{"compound": "wurtzite gallium mononitride", "system": "Al on the Ga site neighboring a Ga vacancy, charge 0, spin 3/2, about Cs symmetry, nucleus: N with 3 Ga at 1.91 to 1.92 Å, 3.49 Å from the atom with the most spin", "method": "DD-PBE0 on HSE06 geometries", "¹⁴N isotropic hyperfine coupling constant [MHz]": 11.5, "axial part b of the ¹⁴N hyperfine interaction (A∥ = a_iso + 2b) [MHz]": 10.3, "e²Qq/h (¹⁴N) [MHz]": 2.91, "local spin population from Voronoi analysis [electrons]": 0.667}
{"compound": "Cu in place of one Mo atom 4.0 Å below the stepped Mo(321) surface", "method": "rev-vdW-DF2", "Cu height above the topmost atoms of the clean surface [Å]": -4.02, "off-center displacement of Cu [Å]": 0.02, "nearest-neighbor Cu–Mo distance [Å]": 2.72, "net charge on copper (Bader partitioning) [e]": -0.33, "maximum displacement of the host atoms [Å]": 0.08}
{"compound": "SiO2 (amorphous, Si-CH3 coverage 4.1 nm⁻²)", "system": "N atom (in a molecule with no bond to the surface; bonded to 2 C and Zr; one of 4 alike) of intact adsorbed Zr(NMe2)4, areal coverage of 0.69 per square nanometer", "method": "HSE06 ΔSCF on r2SCAN+rVV10 geometries", "remark": "its lab check passed, but had no case like this; one small patch, and a learned potential made the glass", "E_B(N 1s) (adsorbate-free surface E_vac = 0, calibrated to one experimental line) [eV]": 402.21}
{"compound": "the gas-phase dissociative ionization e⁻ + BCl(PH3) → B(PH3) + Cl⁺ + 2 e⁻", "method": "CCSD(T)//ωB97X-D3(BJ)", "remark": "not checked against measurements; a ground state's spin is unsure; the neutral has a lower form", "thermochemical threshold E_th(0 K) [eV]": 17.73}
{"compound": "organosilicate glass (SiCOH) with CH3/Si = 2/3 (Si27C18O45H54 model)", "system": "one N2 molecule, at the minimum-energy site of one simulation cell, centre 3.12 Å from the closest atom of the guest-free glass, closest contact N···H = 2.66 Å", "method": "rev-vdW-DF2 on r2SCAN+rVV10 geometries", "remark": "not checked against measurements; the glass is a bond-switching model", "binding energy of the dissolved species in the host (free gas as zero, negative if bound) [eV]": -0.25}
{"compound": "Si36N22C28H54 model of a-SiCN:H at 39 at% H", "system": "reaction Si-H + HF → Si-F + H2 of one molecule with one Si-H bond, at one 1.5 Å bond picked for a low product, with the attacked Si bonded to 1 H, 2 N and 1 C, and the leaving H to 1 Si", "method": "r2SCAN on r2SCAN+rVV10 geometries", "remark": "the same calculation in r2SCAN+rVV10 missed its lab check on reaction energies; the glass is a bond-switching model", "reaction energy ΔE (from the isolated molecule and bare glass, byproduct released as gas, negative if favorable) [eV]": -1.59}
{"compound": "amorphous Al2O3 with 7.2 OH per nm²", "system": "reaction C3H9Si* + H2 → C3H10Si + H* at a full inhibitor layer of hexamethyldisilazane (bound by SiMe3(NHSiMe3) + H* → SiC3H9* + SiC3H11N; 2.7 per nm²), 1.11 nm² cell", "method": "r2SCAN+rVV10", "remark": "this method missed its lab check on layers' densities and losses; one patch of a glass that a learned potential made; the slab has a lower form", "ΔE‡ (from the adsorbed state) [eV]": 2.19, "ΔE‡ relative to the separated reactants [eV]": 2.14, "energy of the adsorbed products relative to the separated reactants [eV]": 1.06, "net reaction energy with reactants and products at infinite separation [eV]": 1.42, "desorption energy of the gaseous by-product [eV]": 0.36}
{"compound": "hydrolytic Si–N bond scission by H3O⁺ in aqueous acid for silicon oxynitride modeled as the Si(OSiH3)(NH2)2-NHSiH3 cluster", "system": "explicit solvation by 3 further H2O, 1 mol dm⁻³ etchant, by an associative mechanism", "method": "ωB97M-V/C-PCM//B3LYP-D4", "remark": "this method missed its lab check; probably overstates the barrier, as another protonated group would leave first; ωB97M-V's Si-N barriers are far below those from measured etch rates", "maximum Gibbs energy rise from the reactants or any minimum to a later transition state at 25 °C [kJ/mol]": 58.7, "per-bond log10 TST rate (rate in s⁻¹) for 1 M etchant at T = 25 °C": 2.5}
{"compound": "gas-phase reaction AlMe2Cl + H2O → AlMe2(OH) + HCl", "method": "transition-state theory on ωB97M-V", "remark": "not checked against measurements; the saddle lies below the separated products; the reactants first form a complex; the barrier from the reactants' complex may be much higher", "log10 of the pseudo-first-order rate constant in s⁻¹ at 100 Pa of co-reactant and 200 °C": 2.4, "log10 of the pseudo-first-order rate constant in s⁻¹ at 100 Pa of co-reactant and 300 °C": 2.4, "log10 of the pseudo-first-order rate constant in s⁻¹ at 100 Pa of co-reactant and 400 °C": 2.5}
{"compound": "coherent epitaxial Re film on Pd(111)", "method": "r2SCAN+rVV10", "ε = (a_∥ − a_0)/a_0, with a_0 from the film's own hcp (0001) [%]": 0.0}
{"compound": "the gas-phase dissociative electron attachment e⁻ + Ru(CO)4 → Ru(CO)3⁻ + CO", "method": "PBE0-D3(BJ)//ωB97X-D3(BJ)", "remark": "not checked against measurements", "thermochemical threshold E_th(0 K) [eV]": 0.01}
{"compound": "SF6 adsorbed on a bare AlN(10-10) slab", "system": "associative (non-dissociative) adsorption at 1.08 nm⁻²", "method": "rev-vdW-DF2//r2SCAN+rVV10", "remark": "not checked against measurements; at best metastable, as a reacted form is lower in r2SCAN+rVV10", "binding energy to the surface (negative if bound) [eV]": -0.29}
{"compound": "CN adsorption complex on clean Cu(111)", "system": "associative (non-dissociative) adsorption at 1.14 nm⁻²", "method": "r2SCAN+rVV10", "shortest C-Cu bond length between adsorbate and surface [Å]": 2.03, "largest change in carbon-nitrogen bond length on adsorption [Å]": 0.013}
{"compound": "titanium–technetium neutral-atom pair in isolation", "system": "pair energy minus the sum of the isolated-atom energies, lowest state found", "method": "scalar-relativistic Hartree-Fock", "remark": "not checked against measurements", "interaction energy ΔE_int at 0.6 Å [eV]": 919.6, "interaction energy ΔE_int at 0.7 Å [eV]": 532.4, "interaction energy ΔE_int at 0.8 Å [eV]": 302.9, "interaction energy ΔE_int at 0.9 Å [eV]": 176.1, "interaction energy ΔE_int at 1 Å [eV]": 105.2, "interaction energy ΔE_int at 1.1 Å [eV]": 63.93}
{"compound": "gas-phase reaction Y(NEt2)3 + NH3 → Y(NH2)(NEt2)2 + HNEt2", "method": "ωB97M(2)//PBE0-D3(BJ)", "remark": "not checked against measurements", "ΔrH(298 K) [kJ/mol]": 9.4}
{"compound": "Zr5CuBi3", "space_group": "#193", "system": "geometry optimized at the r²SCAN level", "method": "r2SCAN + spin-orbit coupling", "v_F (Fermi-surface average) [×10⁵ m/s]": 3.81}
{"compound": "the gas-phase dissociation GeH2Et → GeHEt + H", "method": "PBE0-D3(BJ)//ωB97X-D3(BJ)", "remark": "not checked against measurements", "bond dissociation energy D_0 [eV]": 2.39}
{"compound": "(3-dimethylaminopropyl)dimethylindium adsorbed on amorphous InGaZnO4 with 6.9 OH per nm²", "system": "associative (non-dissociative) adsorption at 0.86 nm⁻²", "method": "RPBE-D3//r2SCAN+rVV10", "remark": "not checked against measurements; partly dissociated, with a bond stretched by over 18%; one small patch, and a learned potential made the glass; the surface is metastable, as it has a lower form; a bond of the surface opens", "binding energy to the surface (negative if bound) [eV]": -1.06}
{"compound": "adlayer of iPr-dad on Al/Co-terminated CoAl(110)", "system": "1.6 nm² cell, iPr-dad: 1,4-diisopropyl-1,4-diazabutadiene", "method": "optB88-vdW//rev-vdW-DF2", "remark": "not checked against measurements; at best metastable in rev-vdW-DF2; a forced packing, past saturation", "mean adsorption energy (per adsorbate, negative for favorable adsorption) at a surface density of 3.1 nm⁻² [eV]": -0.20}
{"compound": "bare Cu(111) versus bare amorphous HfO2", "system": "initial uptake of HfCl4 after the inhibitor (dimethylamino)trimethylsilane (100 Pa; a full layer wherever it stays), precursor pressure at the surface 10 Pa", "method": "transition-state theory on r2SCAN+rVV10 (no better than guessing on published processes)", "remark": "this method missed its lab check on sticking probabilities; first steps on ideal surfaces, not a film's selectivity; one patch of a glass that a learned potential made; the limits are for a further step that takes 1 s or no time; this approach missed its lab check on selectivity; uptake on bare HfO2 may be too high", "lower limit of log10 of the uptake rate on Cu(111) over that on bare HfO2 (150 °C)": -3.0, "lower limit of log10 of the uptake rate on Cu(111) over that on bare HfO2 (250 °C)": -5.5, "lower limit of log10 of the uptake rate on Cu(111) over that on bare HfO2 (350 °C)": -7.2, "upper limit of log10 of the uptake rate on Cu(111) over that on bare HfO2 (150 °C)": 0.0, "upper limit of log10 of the uptake rate on Cu(111) over that on bare HfO2 (250 °C)": 0.0, "upper limit of log10 of the uptake rate on Cu(111) over that on bare HfO2 (350 °C)": 0.0}
{"compound": "Ir(111) surface with a 1/4 ML (2×2) oxygen overlayer in fcc hollow sites", "system": "C atom (bonded to 3 H and C) of intact adsorbed acetic acid, areal coverage of 0.98 per square nanometer", "method": "PBEsol ΔSCF on r2SCAN+rVV10 geometries", "remark": "not checked against measurements; at best metastable, as a reacted form is lower; the hole is probably overscreened in this small cell", "ΔBE(C 1s) vs. C bonded to 3 H and C in AcOH(g) after adding Φ of the adsorbate-free surface [eV]": -0.42}
{"compound": "amorphous Ta2O5 with 4.7 OH per nm²", "system": "reaction O-[C4H12NSi]* + MoCl5 → O-MoCl4* + [C4H12NSi]Cl at a full inhibitor layer of bis(dimethylamino)dimethylsilane (bound by SiMe2(NMe2)2 + H* → SiC4H12N* + C2H7N; 3.1 per nm²), less one molecule per cell,, 1.27 nm² cell, gas at 10 Pa", "method": "transition-state theory on r2SCAN+rVV10", "remark": "not checked against measurements; an unconfirmed saddle; one patch of a glass that a learned potential made; other bonds change too; the adsorbed precursor is ionized, so this holds only at about one per cell; the slab has a lower form; with estimated vibrations", "log10 of the first-order pre-exponential factor for reaction of the adsorbed species in s⁻¹ at 400 °C": 11.4, "base-10 logarithm of the unimolecular rate constant from the adsorbed state in s⁻¹ at 400 °C": -1.0}
{"compound": "InP", "space_group": "F-43m", "system": "intrinsic stacking fault on (111), with 2×10²⁰ free electrons per cm³", "method": "LDA on r2SCAN geometries", "remark": "not checked against measurements", "fault energy per unit area [mJ/m²]": 24.0}
{"compound": "tetragonal (P42/nmc) ZrO2 with Se on 1.56% of the anion sites", "system": "variable-cell relaxation to zero stress, Zr32O63Se supercell", "method": "r2SCAN+rVV10", "remark": "this method missed its lab check; the tetragonal cell is distorted, and is tetragonal only on average; the cell is held, and may deform if free; linear only in small fields; functionals disagree widely", "tr(ε^S)/3 (static, relative)": 151.2, "lowest principal low-frequency permittivity at constant strain, electronic plus ionic": 19.1, "intermediate principal static κ at fixed strain": 60.8, "largest principal static relative permittivity ε^S": 373.7}